Calculations on V2GaC (P63/mmc) with Meep, on r²SCAN yield a contrast for dense lines and spaces on the mask of 91.9 % and a two-pitch best-focus delta of the mask of 7.3 nm.

Calculations on the (11-26) surface plane of Cr3N2 (R-3c) with DFT-r2SCAN yield a workfunction of 4.00 eV.

With DFT-HSE06, we obtain for ordered ZnTe0.5Se0.5 (I-42d) a calculated Eg^dir of 2.13 eV, a density of 5.40 g/cc and a signed distance to the hull of all other phases (positive above) of 15 meV/atom. In the lab, ZnTe0.5Se0.5 (alloy, F-43m) shows a band gap of 2.12 eV.

With DFT-r2SCAN, we obtain for post-titanite CaGe2O5 a net spin moment of 0.00 Bohr magnetons per atom.

With DFT-HSE06, we obtain for InMg2AgTe4 (I-42m) a calculated bandgap energy of 2.03 eV.

Calculations on the (10-1) surface plane of CrAg2Cl6 (P-1) with r²SCAN+rVV10 yield a surface formation energy of 0.30 J m⁻².

With Boltzmann equation in PBEsol, we obtain for Mn2Co2MgO8 (Imm2) (temperature: 300) (remark: without scattering by spins) a directionally averaged lattice thermal conductivity κl at 300 K from the phonon BTE with PBEsol force constants of 33.61 W m⁻¹ K⁻¹, a smallest eigenvalue of κ_lat (PBEsol, phonon BTE, T = 300 K) of 31.48 W m⁻¹ K⁻¹ and a ratio of κph in the most conductive direction to that in the least conductive (300 K, Boltzmann equation, PBEsol) of 1.14.

With DFT-r2SCAN, we obtain for In2Sc4O9 (P-3c1) a κ_lat along the a axis at 300 K from the phonon Boltzmann equation in r2SCAN of 9.49 W m⁻¹ K⁻¹, a r2SCAN lattice thermal conductivity κL in the b direction at 300 K from the phonon Boltzmann equation of 9.49 W m⁻¹ K⁻¹, a κph ∥ c (300 K, BTE, r2SCAN) of 9.99 W m⁻¹ K⁻¹, a phonon mean free path at which the normalized cumulative κL reaches 0.5 (BTE with r2SCAN, T = 300 K) of 93.9 nm, an isotope-pure κph at T = 300 K, averaged over directions (BTE, r2SCAN) of 9.70 W m⁻¹ K⁻¹ and a four-phonon contribution to the total scattering rate of heat-carrying phonons at 300 K (BTE, r2SCAN) of 3.5 %.